Within r2SCAN, Lu2Cr2C3 (C2/m) is found to have a net magnetic moment μ of 0.00 μB/atom.
Sr2NpTe4 (Pbam, no. 55) was studied in r2SCAN+rVV10, where its net magnetic moment μ equals 0.00 μB/atom.
Rb3TlMn2Br8 (P-3m1, no. 164) was studied in r2SCAN+U+rVV10, where its net magnetic moment μ equals 0.00 μB/atom.
MgNbFe4 (F-43m, no. 216) was studied in r2SCAN, where its net magnetic moment μ equals 1.19 μB/atom.
Within r2SCAN+U+rVV10, (VO)2(SeO3)2·5H2O (C2/c) is found to have a net magnetic moment μ of 0.00 μB/atom.
Within r2SCAN, Cs2K4Cu2O5 (C2/m, no. 12) is found to have a net magnetic moment μ of 0.00 μB/atom.
Within r2SCAN, Ni13Zn3 (Amm2) is found to have a net magnetic moment μ of 0.45 μB/atom.
Within r2SCAN+U, Sr2NiRhO6 (I4/m, no. 87) is found to have a net magnetic moment μ of 0.00 μB/atom.
Within r2SCAN+U, SrPu4O12 (C2/m, no. 12) is found to have a net magnetic moment μ of 0.59 μB/atom.
Within r2SCAN+U, Sr2CoTaO6 (C2/m) is found to have a net magnetic moment μ of 0.00 μB/atom.
Within r2SCAN, HfZrPt (Fmmm, no. 69) is found to have a net magnetic moment μ of 0.04 μB/atom.
Within r2SCAN, MgPtNpO6 (P-31c, no. 163) is found to have a net magnetic moment μ of 0.11 μB/atom.